Q: What does r2SCAN give for an O atom (neighbours Ga at 1.92 Å (which has 3 O), Ga at 1.97 Å (5 O), Zn at 2.01 Å (4 O), Zn at 2.08 Å (5 O); 3.18 Å from the defect) at an O vacancy (charge +1; the missing O was bonded to 1 Ga and 3 Zn; nearest metals Ga at 1.9 Å, Zn at 2.5 Å, Zn at 2.6 Å, Zn at 2.7 Å and Ga at 3.6 Å) in non-crystalline Ga-Zn oxide of metal composition Ga:Zn = 1:1 (remark: a learned potential made the glass; this form is never the stable one in HSE06)?
A: The s-like net spin within the atom's PAW radius is 0.007 electrons and the p spin population ρp inside the atom's PAW sphere is 0.051 electrons.

Q: What does HSE06 on r2SCAN geometries give for an In atom (neighbours O at 2.17, 2.17, 2.20, 2.22, 2.29 and 2.31 Å; nearest metal Zn at 3.04 Å; 4.66 Å from the defect) at an O vacancy (charge +1; the missing O was bonded to 1 Ga and 2 Zn; nearest metals Ga at 1.6 Å, Zn at 1.9 Å, Ga at 3.0 Å, Zn at 3.2 Å and Ga at 3.7 Å) in amorphous InGaZnO4 of low density (5.53 g/cm³) (remark: a learned potential made the glass; this form is never the stable one in HSE06)?
A: The s-like net spin within the atom's PAW radius is 0.001 electrons, the p spin population ρp inside the atom's PAW sphere is 0.000 electrons and the d-orbital spin population in the atom's PAW sphere is 0.000 electrons.

Task: estimate the HSE06 on r2SCAN geometries result for an In atom (neighbours O at 2.03, 2.06, 2.10 and 2.14 Å; nearest metal Ga at 3.41 Å; 4.33 Å from the defect) at an O vacancy (charge +1; the missing O was bonded to 4 In; nearest metals In at 1.8 Å, In at 2.1 Å, In at 2.2 Å, In at 2.6 Å and In at 3.6 Å) in amorphous In-Ga-Zn oxide (In:Ga:Zn = 4:1:1) (remark: a learned potential made the glass; this form is never the stable one in HSE06).
Answer: s-like net spin within the atom's PAW radius 0.003 electrons, p spin population ρp inside the atom's PAW sphere 0.001 electrons and d-orbital spin population in the atom's PAW sphere 0.000 electrons

Task: estimate the HSE06 on r2SCAN geometries result for a Zn atom (neighbours O at 1.90, 1.97, 2.04 and 2.15 Å; H at 1.72 Å; nearest metal Zn at 2.76 Å; 1.72 Å from the defect) at interstitial H (charge 0; as H on metal; nearest metals Zn at 1.7 Å, In at 2.4 Å, Zn at 3.0 Å, In at 3.2 Å and Zn at 3.2 Å) in amorphous oxide with a metal composition of In:Ga:Zn = 4:2:3 (remark: a learned potential made the glass; the structure isn't a minimum in HSE06; this form is never the stable one in HSE06).
Answer: s-like net spin within the atom's PAW radius -0.017 electrons, p spin population ρp inside the atom's PAW sphere 0.002 electrons and d-orbital spin population in the atom's PAW sphere 0.088 electrons